1. MgRh₄Zn₃(112̄0) surface (space group R3̄m, rhombohedral), film 10.6 angstroms in thickness: HSE06 calculated energy band gap 0.00 eV